Calculated properties

Zr2Ta2SiGe (Imma); DFT (PBEsol); softest optical mode frequency at q = 0 (negative if unstable): 60.54 cm^-1
Fr2NbOF5 (I4mm); DFT (PBEsol); softest optical mode frequency at q = 0 (negative if unstable): 16.38 cm^-1; mean electronic dielectric constant ε_∞: 2.352; orientationally averaged refractive index in the long-wavelength limit: 1.534; birefringence (n_e − n_o): 0.035
CaPdGa6 (P4/mmm); MACE-MPA-0 (machine-learned potential); softest optical mode frequency at q = 0 (negative if unstable): 39.92 cm^-1
W (Pm-3n), +2.4% biaxial strain in the (110) plane, other dimensions held; EAM (force field); softest optical mode frequency at q = 0 (negative if unstable): 99.10 cm^-1